bixbyite diindium trioxide [Ia-3], Al-on-In substitution, charge +1, spin 1/2, on the In site with 6 O at a mean 2.19 Å, about C2 symmetry, nucleus: In with 6 O at 2.13 to 2.25 Å, 4.21 Å from the atom with the most spin, mean of 2 alike by DD-PBE0 on HSE06 geometries (remark: the isotropic part lacks core polarization) => isotropic ¹¹⁵In hyperfine coupling a -8.34 MHz, axial ¹¹⁵In hyperfine coupling b (A∥ = a + 2b) 0.27 MHz
indium gallium zinc oxide [P2/m], Co-on-Ga substitution, Ga and Zn ordered in rows, charge +1, spin 3/2, about Cs symmetry, nucleus: In with 6 O at 2.15 to 2.31 Å, 3.68 Å from the atom with the most spin by r²SCAN on HSE06 geometries (remark: the ground state is unsure; the isotropic part lacks core polarization) => isotropic ¹¹⁵In hyperfine coupling a 0.66 MHz, axial ¹¹⁵In hyperfine coupling b (A∥ = a + 2b) 0.23 MHz